Simulation summary

| compound | symmetry | case | functional | remark | result |
|---|---|---|---|---|---|
| monoclinic O3Sc2 | - | - | r2SCAN | - | d_min(O–first shell) 2.035 angstrom; distance from oxygen to the furthest atom in its first coordination sphere 2.525 angstrom |
| As2CaO8Pt | C2/m | -1% biaxial strain in the (001) plane | r2SCAN | doubtful: two programs disagree under PBEsol | d_min(O–first shell) 1.646 angstrom |
| CaO2 | C2/c | - | r2SCAN | - | d_min(O–first shell) 1.490 angstrom; distance from oxygen to the furthest atom in its first coordination sphere 1.490 angstrom |
| InO8Sc3Sr2 | Cm | - | HSE06 | - | d_min(O–first shell) 2.029 angstrom; distance from oxygen to the furthest atom in its first coordination sphere 2.302 angstrom |
| CoCrCu2O4 | C2/m | - | PBEsol | - | d_min(O–first shell) 1.828 angstrom; distance from oxygen to the furthest atom in its first coordination sphere 1.966 angstrom |
| ORb2Se2Zn2 | C2/m | - | r2SCAN | - | d_min(O–first shell) 1.889 angstrom; distance from oxygen to the furthest atom in its first coordination sphere 1.889 angstrom |
| NaO3 | P21 | +1% uniaxial strain along [001] | r2SCAN | doubtful: two programs disagree under PBEsol | d_min(O–first shell) 1.340 angstrom; distance from oxygen to the furthest atom in its first coordination sphere 1.351 angstrom |
| NaZnAsO4 | I-4 | -1% uniaxial strain along [100] | r2SCAN | doubtful: two programs disagree under PBEsol | d_min(O–first shell) 1.692 angstrom; distance from oxygen to the furthest atom in its first coordination sphere 1.693 angstrom |